Relaxed structures from a DFT study of a free-standing (112) film of 8 cation layers cut from tetragonal (P42/nmc) ZrO2; indexed on a 3.6 × 3.6 × 5.2 Å cell, in-plane lattice relaxed, with areas as cut, bare

They can include metastable forms, forms that only their symmetry keeps from distorting, and reference structures, such as a clean host or a free molecule. Many lattices were held, and may come from another functional. Learned potentials proposed many of the starting structures, and made any amorphous part.

A film (32 O and 16 Zr atoms), relaxed in r2SCAN+rVV10 with the lattice free:
48
Lattice="5.3079 0 0 -0.0001 6.601 0 0 0 29.8" pbc="T T F"
O 2.56 1.8 6.991
O 1.425 5.455 7.871
Zr 2.486 3.551 7.993
O 3.913 5.114 8.105
Zr 2.746 0.323 8.327
O 0.681 3.247 8.917
O 3.283 2.412 9.384
Zr 0.156 5.245 9.574
O 1.24 0.568 9.784
O 4.033 0.157 10.078
Zr 5.099 2.063 10.331
O 1.939 4.988 10.85
O 4.627 4.04 11.041
Zr 2.438 0.317 11.672
O 1.385 2.25 11.803
O 3.934 1.801 12.133
Zr 2.891 3.75 12.167
O 0.769 0.074 12.889
O 3.409 5.688 12.954
Zr 0.234 2.033 13.665
O 1.297 3.955 13.758
O 4.046 3.51 14.064
Zr 5.107 5.417 14.181
O 4.562 0.769 14.926
O 1.909 1.772 14.874
Zr 2.452 3.724 15.62
O 1.393 5.633 15.737
O 3.952 5.188 16.043
Zr 2.889 0.508 16.137
O 0.756 3.455 16.848
O 3.422 2.468 16.912
Zr 0.236 5.396 17.635
O 1.28 0.744 17.667
O 4.039 0.293 17.999
Zr 5.092 2.228 18.129
O 1.975 5.106 18.759
O 4.593 4.158 18.951
Zr 2.445 0.483 19.469
O 1.379 2.388 19.726
O 3.894 1.977 20.017
Zr 2.809 3.902 20.228
O 0.628 0.13 20.414
O 3.332 5.9 20.887
Zr 0.091 2.224 21.474
O 1.258 4.033 21.697
Zr 5.139 5.597 21.806
O 4.078 3.691 21.93
O 5.215 0.746 22.809
